Computed values

Calculations on an O atom (bonded to 1 Ga and 2 Zn; 3.29 Å from the defect) at an O vacancy holding two H (charge +2; as one H on metal and a hydroxyl; the missing O was bonded to 1 Ga and 3 Zn; nearest metals Ga at 1.6 Å, Zn at 2.1 Å, Zn at 2.1 Å, Zn at 2.6 Å and In at 3.4 Å) in amorphous In-Ga-Zn-O (In:Ga:Zn = 1:3:6) with r2SCAN (remark: not checked against measurements; a learned potential made the glass; without the cell's charged background, about 0.2 eV higher per unit of positive charge; with the core hole its sign may differ) yield an initial-state O 1s binding-energy shift (relative to its element's mean in the defect-free film) of -0.12 eV and an initial-state O 1s binding-energy shift (relative to the same atom without the defect) of 0.03 eV.

With r2SCAN, we obtain for an O atom (bonded to 2 Ga and 2 Zn; 3.05 Å from the defect) at interstitial H (charge -1; as a hydroxyl; nearest metals Ga at 2.3 Å, Zn at 2.4 Å, Ga at 2.5 Å, Ga at 2.5 Å and Zn at 2.7 Å) in amorphous Ga-Zn oxide (Ga:Zn = 2:1) (remark: not checked against measurements; a learned potential made the glass; metals trap two of the electrons; includes a lasting rearrangement of the glass; without the cell's charged background, about 0.2 eV higher per unit of positive charge; with the core hole its sign may differ) an initial-state O 1s binding-energy shift (relative to its element's mean in the defect-free film) of 0.49 eV and an initial-state O 1s binding-energy shift (relative to the same atom without the defect) of 0.21 eV.

Calculations on an O atom (bonded to 3 In and 1 Zn; 2.87 Å from the defect) at an O vacancy holding one H (charge +1; as H on metal; the missing O was bonded to 3 In and 1 Zn; nearest metals Zn at 1.8 Å, In at 2.2 Å, In at 2.3 Å, In at 2.8 Å and In at 2.9 Å) in indium zinc oxide (amorphous, 1 In per 1 Zn) with r2SCAN (remark: not checked against measurements; a learned potential made the glass; without the cell's charged background, about 0.2 eV higher per unit of positive charge; with the core hole its sign may differ) yield an initial-state O 1s binding-energy shift (relative to its element's mean in the defect-free film) of 0.26 eV and an initial-state O 1s binding-energy shift (relative to the same atom without the defect) of 0.01 eV.

Calculations on an O atom (bonded to 2 Ga; 3.63 Å from the defect) at an O vacancy (charge 0; the missing O was bonded to 3 Ga; nearest metals Ga at 1.5 Å, Ga at 1.6 Å, Ga at 2.1 Å, Ga at 3.6 Å and Ga at 3.7 Å) in gallium zinc oxide (amorphous, 5 Ga per 1 Zn) with r2SCAN (remark: not checked against measurements; a learned potential made the glass; with the core hole its sign may differ) yield an initial-state O 1s binding-energy shift (relative to its element's mean in the defect-free film) of -1.53 eV and an initial-state O 1s binding-energy shift (relative to the same atom without the defect) of -0.03 eV.

Calculations on an O atom (bonded to 4 In; 3.44 Å from the defect) at an O vacancy holding one H (charge +1; as H on metal; the missing O was bonded to 1 In and 2 Ga; nearest metals Ga at 1.9 Å, Ga at 2.5 Å, In at 2.6 Å, In at 2.9 Å and Ga at 3.6 Å) in indium gallium oxide (amorphous, 2 In per 1 Ga) with r2SCAN (remark: not checked against measurements; a learned potential made the glass; without the cell's charged background, about 0.2 eV higher per unit of positive charge; with the core hole its sign may differ) yield an initial-state O 1s binding-energy shift (relative to its element's mean in the defect-free film) of 0.22 eV and an initial-state O 1s binding-energy shift (relative to the same atom without the defect) of -0.15 eV.

With r2SCAN, we obtain for an O atom (bonded to 2 In and 2 Zn; 3.87 Å from the defect) at interstitial H (charge -1; as H on metal; nearest metals In at 1.9 Å, In at 2.5 Å, In at 2.5 Å, Zn at 2.5 Å and Ga at 2.7 Å) in amorphous In-Ga-Zn-O (In:Ga:Zn = 2:1:3) (remark: not checked against measurements; a learned potential made the glass; usually not the lowest form at this charge; without the cell's charged background, about 0.2 eV higher per unit of positive charge; with the core hole its sign may differ) an initial-state O 1s binding-energy shift (relative to its element's mean in the defect-free film) of -0.18 eV and an initial-state O 1s binding-energy shift (relative to the same atom without the defect) of -0.06 eV.

Calculations on an O atom (bonded to 1 In and 3 Zn; 2.96 Å from the defect) at an O vacancy holding one H (charge -1; as H on metal; the missing O was bonded to 3 In; nearest metals In at 1.7 Å, In at 1.8 Å, In at 2.2 Å, Zn at 3.1 Å and In at 3.2 Å) in amorphous InGaZnO4 (a-InGaZnO4) with r2SCAN (remark: not checked against measurements; a learned potential made the glass; it may ionize in a larger cell; metals trap two of the electrons, and in HSE06 such forms are almost never as stable as charge +1; without the cell's charged background, about 0.2 eV higher per unit of positive charge; with the core hole its sign may differ) yield an initial-state O 1s binding-energy shift (relative to its element's mean in the defect-free film) of 0.04 eV and an initial-state O 1s binding-energy shift (relative to the same atom without the defect) of -0.16 eV.

With r2SCAN, we obtain for an O atom (bonded to 1 In and 2 Ga; 2.87 Å from the defect) at an O vacancy holding two H (charge 0; as two H on metals; the missing O was bonded to 3 Ga; nearest metals Ga at 2.1 Å, Ga at 2.3 Å, Ga at 2.9 Å, Zn at 3.0 Å and Ga at 3.2 Å) in amorphous In-Ga-Zn-O (In:Ga:Zn = 1:4:1) (remark: not checked against measurements; a learned potential made the glass; includes a lasting rearrangement of the glass; with the core hole its sign may differ) an initial-state O 1s binding-energy shift (relative to its element's mean in the defect-free film) of -0.12 eV and an initial-state O 1s binding-energy shift (relative to the same atom without the defect) of -0.01 eV.